Computed values

- Al₃Cu₂Ni (Imma): SevenNet-0 (machine-learned potential) maximum zone-centre phonon frequency ω_max of the modelled cell 353.0 cm-1, mixing energy relative to AlCu and AlNi in the P6/mmm structure -12.32 meV per atom